Computed values

YIr in #62 was studied in DFT-r2SCAN, where its density of states at the Fermi energy including spin-orbit interaction equals 0.28 per eV per atom and its cohesive energy including spin-orbit coupling equals 6.01 eV atom⁻¹.
Ca₃Mg₂Cu₄ in #12 was studied in DFT-r2SCAN, where its stiffness coefficient c11 equals 60.2 GPa, its stiffness coefficient c12 equals 33.5 GPa, its stiffness coefficient c13 equals 27.6 GPa, its stiffness coefficient c22 equals 73.9 GPa, its stiffness coefficient c23 equals 48.6 GPa and its stiffness coefficient c33 equals 61.9 GPa.